r2SCAN+rVV10//rev-vdW-DF2 gives Si-terminated IrSi(011) slab (axes b < a < c) carrying adsorbed PO (remark: the same calculation in rev-vdW-DF2 missed its lab check) an energy of formation from H₂O(g), PH₃(g) and H₂(g) of -1.95 eV.

RPBE//rev-vdW-DF2 gives SiH₃SiHSiH₃ on Si-terminated C54-TiSi₂(111) (remark: the same calculation in rev-vdW-DF2 missed its lab check) a formation energy referenced to gas-phase SiH₄ and H₂ of 0.26 eV.

optB88-vdW//rev-vdW-DF2 gives Ru(10-15) with adsorbed CH₃C(CH)CHC(CH)CH₃ (remark: the same calculation in rev-vdW-DF2 missed its lab check) a formation energy referenced to gas-phase CH₄ and H₂ of 4.56 eV.

optB88-vdW//rev-vdW-DF2 gives c-C(CH₃)(NCH₃)N(CH₃)SiH/Ir(111) (remark: the same calculation in rev-vdW-DF2 missed its lab check; a bond is so stretched that an adsorbate may be little more than its pieces; some starts fell apart, so it may be short-lived) an E_form using CH₄, NH₃, SiH₄ and H₂ gases as references of 1.85 eV.

optB88-vdW//rev-vdW-DF2 predicts that CH₃C(ads) on hex. MoSi₂(10-11) (Si-term.) (remark: the same calculation in rev-vdW-DF2 missed its lab check) has a formation energy referenced to gas-phase CH₄ and H₂ of 1.65 eV.

HSE06 predicts that interstitial O₂ in amorphous In-Ga-O (In:Ga = 3:1) (at a site beside a void where it rests at charge 0 as a triplet O2 molecule, with O bonded to In at 2.57 Å, and O bonded to In at 2.47 Å, Fermi level at the conduction band minimum, against O2 gas) (remark: a learned potential made the glass; not checked against measurements, and a related check on crystals missed; without dispersion; one site in one model) has an E^f (q = 0) of 1.72 eV, an E^f (q = -1) of 0.96 eV and an E^f (q = -2) of 0.45 eV.

HSE06 predicts that an O vacancy near the interface of amorphous HfO2 on amorphous SiO2 (0.3 Å into the amorphous HfO2 from interface 1, at a site bonded to 1 Hf + 1 Si, Fermi level at the VBM of amorphous HfO2, against O2 molecules) (remark: one site in one model; a lower structure may be missing; not checked against measurements) has a defect formation energy E_f for q = +2 of -0.92 eV.

RPBE//rev-vdW-DF2 gives Mo(110) with adsorbed CCHCHCC (remark: the same calculation in rev-vdW-DF2 missed its lab check) a formation energy referenced to gas-phase CH₄ and H₂ of 5.55 eV.

rev-vdW-DF2 gives Zn(dmap) adsorbed on Cu(111) (dmap: 1-dimethylamino-2-propoxide) (remark: this method missed its lab check) an E_form (ref. Zn(s), CH₄(g), H₂O(g), NH₃(g), H₂(g)) of 3.33 eV.

optB88-vdW//rev-vdW-DF2 gives atomic O adsorbed on Rh(211) precovered with 1.7 hfac per nm² (1.78 nm² cell, hfac: hexafluoroacetylacetonate) (remark: the same calculation in rev-vdW-DF2 missed its lab check on clean surfaces; the search may have missed a lower arrangement of the layer) a formation energy referenced to gas-phase H₂O and H₂ of 0.05 eV.

optB88-vdW//rev-vdW-DF2 predicts that CH₂CC adsorption on Ru/Si-terminated CsCl-type RuSi(110) (remark: the same calculation in rev-vdW-DF2 missed its lab check) has a formation energy referenced to gas-phase CH₄ and H₂ of 4.25 eV.

r2SCAN+rVV10//rev-vdW-DF2 predicts that WBr2 adsorbed on W(110) (remark: the same calculation in rev-vdW-DF2 missed its lab check) has a formation energy, ΔE_form, using solid W, HBr gas and H₂ gas as references of -3.18 eV.

DD-PBE0 gives fluorine substituting for oxygen in amorphous InGaZnO₄ generated with a cooling rate of 3 K/ps (where the host O had bonds of 1.84 Å to Ga and 2.06 and 2.12 Å to In, Fermi level at the bottom of the conduction band, with respect to 1/2 F₂ and 1/2 O₂) (remark: a learned potential made the glass; not checked against measurements; one site in one model) an E^f (q = +1) of -0.19 eV and an E^f (q = -1) of 0.64 eV.

r2SCAN+rVV10//rev-vdW-DF2 gives Al(N(CH₃)₂)2 on Al-terminated Al₃Ti(110) (remark: the same calculation in rev-vdW-DF2 missed its lab check) a reaction energy to form it from solid aluminum and gaseous CH₄, NH₃ and H₂ of 1.49 eV.

r2SCAN+rVV10//rev-vdW-DF2 predicts that Mo/N-terminated β-Mo₂N(001) with adsorbed Mo(HBr)(NH)Br₂ (remark: the same calculation in rev-vdW-DF2 missed its lab check; some starts fell apart, so it may be short-lived) has a reaction energy to form it from solid molybdenum and gaseous HBr, NH₃ and H₂ of -4.34 eV.

optB88-vdW//rev-vdW-DF2 predicts that SiFI2 adsorbed on Si-terminated Mo3Si(110) (remark: the same calculation in rev-vdW-DF2 missed its lab check) has an E_form using HF, SiH₄, HI and H₂ gases as references of -4.69 eV.

r2SCAN+rVV10//rev-vdW-DF2 predicts that SiICH₃* on Si-terminated TaSi₂(10-12) (remark: the same calculation in rev-vdW-DF2 missed its lab check; some starts fell apart, so it may be short-lived) has an E_form using CH₄, SiH₄, HI and H₂ gases as references of -1.22 eV.

optB88-vdW//rev-vdW-DF2 predicts that CHNH adsorbed on Al/Co-terminated CoAl(110) (remark: the same calculation in rev-vdW-DF2 missed its lab check) has an energy of formation from CH₄(g), NH₃(g) and H₂(g) of 0.65 eV.

optB88-vdW//rev-vdW-DF2 predicts that C2 on the Al-terminated (001) surface of θ-phase CuAl₂ (remark: the same calculation in rev-vdW-DF2 missed its lab check) has a formation energy referenced to gas-phase CH₄ and H₂ of 3.50 eV.

RPBE//rev-vdW-DF2 predicts that CH3C(O)NC adsorbed on Ni(111) (remark: the same calculation in rev-vdW-DF2 missed its lab check) has an E_form using CH₄, NH₃, H₂O and H₂ gases as references of 4.79 eV.

RPBE//rev-vdW-DF2 predicts that adsorbed CH₃N(CH₃)CHC on Al/Ni-terminated NiAl(110) (remark: the same calculation in rev-vdW-DF2 missed its lab check) has an energy of formation from CH₄(g), NH₃(g) and H₂(g) of 5.90 eV.

HISS gives N_O in amorphous In-Ga-Zn-O (In:Ga:Zn = 1:2:1) (n-type limit (E_F at the CBM), ½N₂ and ½O₂ reservoirs, O site with pre-defect bonds Ga–O 1.84 and 1.93 Å, In–O 2.10 Å, Zn–O 2.30 Å) (remark: a learned potential made the glass; not checked against measurements, and a related check on crystals missed; a single hole may be bound too weakly; one site in one model) an E^f (q = 0) of 4.72 eV.

HSE06 (relaxed in HSE06) gives N_O in amorphous In-Ga-Zn-O (In:Ga:Zn = 1:1:2) (O site whose first shell was Zn (1.93, 2.01, 2.11 Å) and In (2.08 Å), electron chemical potential at the CBM, atomic chemical potentials set by ½N₂ and ½O₂) (remark: a learned potential made the glass; not checked against measurements, and a related check on crystals missed; one site in one model) an E^f (q = +1) of 5.44 eV, an E^f (q = 0) of 4.67 eV and an E^f (q = -1) of 4.03 eV.

HISS gives an O vacancy near the interface of amorphous HfO2 on monolayer WS2 (6.1 Å into the amorphous HfO2 from interface 1, at a site bonded to 3 Hf, Fermi level at the VBM of monolayer WS2, against O2 molecules) (remark: one site in one model; not checked against measurements) a defect formation energy E_f for q = +1 of 3.84 eV and a defect formation energy E_f for q = 0 of 6.80 eV.